Simulation summary

loss of one N(CH3)2 ligand from Al(N(CH3)2)3Br* to form Al(N(CH3)2)2Br* + N(CH3)2* on the aluminum/scandium-terminated Al3Sc(111) facet | harmonic transition-state theory on RPBE//rev-vdW-DF2 | log10 k_fwd (s⁻¹) at 200 °C: 6.9 | log10 k_fwd (s⁻¹) at 300 °C: 8.1 | log10 k_fwd (s⁻¹) at 400 °C: 8.9 | log10 of the reverse rate constant in s⁻¹ at 300 °C, per site at unit coverages: 3.3